Simulation summary

NiPd3FeMn3 (Imm2, No. 44), uniaxial [100] strain of +3%; PET-OMat-S (machine-learned potential) (remark: not the ground state); strain energy Es 3.305 meV per atom; stress along the uniaxial loading direction (positive for tension) 2.459 GPa
Nb3Hf5C8 (P4/mmm, No. 123), +1.5% equibiaxial strain in (100); PET-MAD-S 1.6 (machine-learned potential); strain energy Es 8.587 meV per atom; average in-plane normal stress (+ tensile, − compressive) 7.485 GPa
cubic double perovskite strontium chromium rhenium oxide, -1% equibiaxial strain in (001); MACE-MPA-0 (machine-learned potential); strain energy Es 2.143 meV per atom; average in-plane normal stress (+ tensile, − compressive) -2.829 GPa
SnPbSeTe (R3m, No. 160), -3.6% equibiaxial strain in (0001); GGA-PBEsol; strain energy Es 17.83 meV per atom; average in-plane normal stress (+ tensile, − compressive) -2.679 GPa